Computed values

Mg-substituted rutile TiO2 (8-f.u. supercell, 1 Mg_Ti, 1 oxygen vacancy), most energetically favorable configuration examined, (110) film with +2% biaxial misfit strain, symmetry P1 by r2SCAN+rVV10 (remark: not checked against measurements; for one orientation of the dopants) → O contribution to the valence band maximum 0.97, CBM Ti fraction 0.95, CBM O fraction 0.05